r2SCAN predicts that Ti-site Cl at the (131) twin boundary in the C54 phase of TiSi2 (one solute atom per 0.73 nm², substituted for Ti lying 0.9 Å from the boundary plane, a and c taken as the shortest and longest axes) (remark: not checked against measurements; the solute relaxes over 1 Å off that site) has an impurity segregation energy with respect to a substitutional lattice site in bulk TiSi2 (negative if bound) of -0.41 eV.